Simulation summary

Mg$_{2}$CdZnSe$_{4}$ in P4/mmm, ε$_{biax}$ = -2.25% in the (110) plane, all other strains zero by r2SCAN => ⟨d$_{NN}$⟩ 2.693 Å, shortest center-to-vertex distance in the Se coordination polyhedron 2.693 Å, distance from Se to its farthest first-shell neighbor 2.720 Å
SnGe$_{3}$O$_{8}$ in Cmmm, with the lattice vectors of SnSi$_{3}$O$_{8}$ by PBEsol => ⟨d$_{NN}$⟩ 1.833 Å, average distance from the Ge site to its 6 nearest neighbors 1.836 Å
La2Ag4TlCd in P4/mmm, +1.8% shear strain between [001] and [110] by r2SCAN => ⟨d$_{NN}$⟩ 3.082 Å, shortest center-to-vertex distance in the Ag coordination polyhedron 3.054 Å, distance from Ag to its farthest first-shell neighbor 3.755 Å
Li$_{2}$TaVO$_{6}$ in R3, with the lattice vectors of Li$_{2}$TaNbO$_{6}$ by PBE => ⟨d$_{NN}$⟩ 1.869 Å, average distance from the V site to its 6 nearest neighbors 1.955 Å
HfRuTiN$_{3}$ in Imm2, with the lattice vectors of HfZrTiN$_{3}$ by PBEsol => ⟨d$_{NN}$⟩ 2.129 Å, average distance from the Ru site to its 6 nearest neighbors 2.263 Å
InGaPSb in P3m1, under +3% shear between [1$\bar{1}$00] and [11$\bar{2}$0] by PBEsol => ⟨d$_{NN}$⟩ 2.541 Å, shortest center-to-vertex distance in the Ga coordination polyhedron 2.484 Å, distance from Ga to its farthest first-shell neighbor 2.656 Å
MoReS$_{4}$, atomically thin sheet, isotropic in-plane strain of +0.8% by PBE => ⟨d$_{NN}$⟩ 2.396 Å, distance between the outermost atomic planes 3.228 Å, shortest center-to-vertex distance in the Re coordination polyhedron 2.380 Å, distance from Re to its farthest first-shell neighbor 2.415 Å
Si$_{15}$C in Amm2, with the lattice vectors of Ge$_{15}$C by PBE => ⟨d$_{NN}$⟩ 2.353 Å, mean radius of the first coordination shell around the silicon site 2.449 Å
NbAgSi2 in P4/nmm, on the lattice of ZrAgSi2 by PBEsol => ⟨d$_{NN}$⟩ 2.693 Å, average distance from the Nb site to its 8 nearest neighbors 2.747 Å
Cu$_{7}$GeSi in P3m1, with the lattice vectors of Co$_{7}$GeSi by PBE => ⟨d$_{NN}$⟩ 2.402 Å, average distance from the Cu site to its 14 nearest neighbors 2.599 Å
MgZn$_{2}$PAs in P3m1, with the lattice vectors of MgCd$_{2}$PAs by PBEsol => ⟨d$_{NN}$⟩ 2.623 Å, average distance from the Zn site to its 7 nearest neighbors 2.766 Å
SrSn$_{2}$ in P6/mmm, with the lattice vectors of SrGa$_{2}$ by r2SCAN => ⟨d$_{NN}$⟩ 2.809 Å, average distance from the Sn site to its 3 nearest neighbors 2.487 Å